Simulation summary

Ru on Si's site in 3C-SiC (space group F-43m) (3C polytype, charge +1, spin 1/2, about D2d symmetry, nucleus: Si with 4 C at 1.88 to 1.90 Å, 3.12 Å from the atom with the most spin, mean of 8 alike) was studied in HSE06 hybrid DFT, where its spin density integrated over the atom's Voronoi cell equals 0.005 electrons, its PAW-sphere s spin population of the atom equals 0.001 electrons and its p-orbital spin population in the atom's PAW sphere equals 0.003 electrons.
The S-Ga pair (S(O)–Ga(Si)) in quartz (silicon(IV) oxide) (space group No. 154) (charge +2, spin 1/2, about C1 symmetry, nucleus: S with 1 O at 1.58 Å and 1 Si at 2.35 Å, part of the defect and with the most spin) was studied in HSE06 hybrid DFT (remark: the isotropic part lacks core polarization), where its sulfur-33 hyperfine interaction principal value closest to zero equals -40.7 MHz, its intermediate-magnitude principal value of the ³³S hyperfine tensor equals -47.1 MHz and its ³³S A-tensor eigenvalue with the largest absolute value equals 196 MHz.
Within HSE06 hybrid DFT, interstitial O2 in an amorphous In–Ga–Zn oxide with atomic ratio In:Ga:Zn = 2:1:1 (located by a void, where at net charge 0 it sits as triplet molecular O2, one end forming a 2.56 Å In–O bond and the other O free of metal bonds, electron chemical potential at the CBM, referred to gaseous O2) (remark: a learned potential made the glass; not checked against measurements, and a related check on crystals missed; without dispersion; one site in one model) is found to have a formation energy at charge 0 of 1.10 eV, a formation energy at charge -1 of 0.32 eV and a formation energy at charge -2 of -0.18 eV.
Within HSE06+D3(BJ)//r2SCAN+rVV10, a 2-atom tantalum cluster supported on bare β-Si3N4(0001) (lowest-energy structure found, unreacted with the surface) (remark: the same calculation in r2SCAN+rVV10 missed its lab check; the surface is metastable, as it has a lower form; the flat form isn't level) is found to have a binding energy per atom relative to free atoms (positive = bound) of 7.66 eV.
Within r2SCAN meta-GGA, Ni replacing Ru at the Σ9 (221) symmetric tilt boundary about [1-10] in CsCl-type RuAl (solute at its minimum-energy site, area per solute 0.80 nm²) is found to have a smallest Ni-Al spacing around the Ni solute of 2.31 Å, a smallest Ni-Ru spacing around the Ni solute of 2.86 Å, a Bader charge on the Ni solute atom of -1.31 e and a site volume of the Ni solute from Voronoi tessellation of 13.2 Å³.
gas-phase ligand exchange between WO2Cl2 and BBr3 to form WO2BrCl and BBr2Cl was studied in ωB97X-D3(BJ), where its newly formed W–Br bond distance in product 1 equals 2.39 Å, its Mayer bond order (MBO) of the newly formed W–Br bond in the first product equals 1.09, its q_Hirshfeld(W) in product 1 equals 0.75 e, its d(B–Cl) of the new bond in the second product equals 1.73 Å, its B-Cl Mayer BO (bond formed, product 2) equals 1.36 and its partial atomic charge of boron in the second product (Hirshfeld method) equals 0.11 e.
Within optB88-vdW on rev-vdW-DF2 geometries, an ordered monolayer of the phosphonic acid C12H24F3O3P (R-PO(OH)2 → RPO3H* + ½ H2, R = 12,12,12-trifluorododecyl) on bare Ni(111) surface (molecular coverage 3.21 nm⁻², 1 per periodic cell) (remark: not checked against measurements; noisy by about 0.05 eV) is found to have a work function of the surface without the monolayer of 5.38 eV.
Within r2SCAN meta-GGA, an O atom (bonded to 2 Ga and 1 Zn at 1.80 to 2.15 Å) in non-crystalline Ga-Zn oxide of metal composition Ga:Zn = 5:1 (sample 7, generated by quenching, no defect introduced) (remark: such values missed their lab check; a learned potential made the glass) is found to have a ¹⁷O C_Q of -4.76 MHz and an EFG asymmetry parameter η of 0.66.
2H-MoS2 (P63/mmc) with a substitutional N_S density of 7.7×10²⁰ cm⁻³ (2.08% of the S sublattice) (neutral impurities arranged periodically in the bulk layered host, at the pure host's r2SCAN+rVV10 lattice constants) was studied in r2SCAN on r2SCAN+rVV10 geometries (remark: not checked against measurements), where its Δ(E_VBM − E_F) on switching on spin-orbit coupling for the pristine host in the rigid-band approximation (RBA) at the same p-type carrier density equals 0.000 eV.
the F dopant at the O site of amorphous In-Zn-O with cation ratio In:Zn = 1:2 (on a fourfold-coordinated O site with Zn (2.02, 2.04 Å) and In (2.09, 2.16 Å) neighbors in the defect-free host) was studied in r2SCAN meta-GGA (remark: a learned potential made the glass; not checked against measurements; one site in one model), where its Fermi level, counted upwards from the conduction band minimum, at which the ion takes two electrons and parts into a neutral O vacancy and a distant ion (charge +1) equals 0.90 eV.
Within HSE06 on r2SCAN geometries, an O atom (bonded to 1 In, 1 Ga and 1 Zn at 1.82 to 2.12 Å) (the lower in coupling of 2 such) in amorphous In-Ga-Zn-O (In:Ga:Zn = 1:3:6) (sample 8, generated by quenching, no defect introduced) (remark: such values missed their lab check; a learned potential made the glass) is found to have a ¹⁷O C_Q of -4.55 MHz.
Within r2SCAN meta-GGA, an unsupported (100) film with a thickness of 1.75 nm, made of CoSi (cobalt monosilicide) (space group No. 198) (32 atomic layers, both surfaces ending in Co/Si, truncated 0.87 Å above the next Co/Si layer, ordered top-side N adsorbate layer, 5.2 × 10¹⁴ atoms/cm²) (remark: magnetic here, unlike the bulk, perhaps spuriously) is found to have a relaxed d_1,2 (top layer = 1, negative for inverted layer order) of -0.096 Å, a relaxed interlayer spacing d_2,3 (layers numbered from the top) of 0.760 Å and a relaxed interlayer spacing d_3,4 (layers numbered from the top) of 0.168 Å.
Co on the Mg site in MgO (magnesium monoxide) (space group No. 225) (charge +2, spin 1/2, about D3d symmetry, nucleus: O with 6 Mg at 2.09 to 2.12 Å, 3.62 Å from the atom with the most spin, mean of 6 alike) was studied in DD-PBE0 on HSE06 geometries, where its a_iso(¹⁷O) equals -0.32 MHz, its anisotropic ¹⁷O hyperfine coupling constant b (A∥ = a + 2b) equals -0.28 MHz, its quadrupolar coupling constant χ of oxygen-17 equals -0.03 MHz and its spin density integrated over the atom's Voronoi cell equals 0.001 electrons.
An O atom (neighbours Ga at 1.85 Å (which has 4 O), Zn at 1.87 Å (3 O), Zn at 1.96 Å (4 O); 2.86 Å from the defect) at an O vacancy holding one H (charge +1; as H on metal; the missing O was bonded to 2 Ga and 1 Zn; nearest metals Ga at 2.1 Å, Zn at 2.4 Å, Ga at 2.5 Å, Ga at 2.6 Å and Zn at 3.2 Å) in non-crystalline Ga-Zn oxide of metal composition Ga:Zn = 2:1 was studied in r2SCAN meta-GGA (remark: such values missed their lab check; a learned potential made the glass), where its ¹⁷O C_Q equals 5.96 MHz and its EFG asymmetry parameter η equals 0.36.
Within rev-vdW-DF2, C2H4 on Rh(100) (simulation cell of 1.16 nm² in the surface plane) (remark: at best metastable in rev-vdW-DF2; a forced packing, past saturation) is found to have a work function for an areal density of 7.7 adsorbates per nm² of 3.91 eV and an average QTAIM (Bader) charge per adsorbate at 7.7 nm⁻² of -0.19 e.
Within optB88-vdW//rev-vdW-DF2, the reaction Al(CH3CH(CH2)CH3)3* → Al(CH3CH(CH2)CH3)2* + CH3CH(CH2)CH3* on Al-terminated θ-CuAl2(001) precovered with 5.5 I per nm² (simulation cell of 1.83 nm² in the surface plane) (remark: the same calculation in rev-vdW-DF2 missed its lab check on clean surfaces' barriers; the surface itself rearranges; the layer rearranges into a higher form than its reference, and a lower one may exist; the search may have missed a lower arrangement of the layer; only an estimate, as no saddle converged) is found to have a transition-state energy referenced to the vapor-phase reactant of -0.26 eV.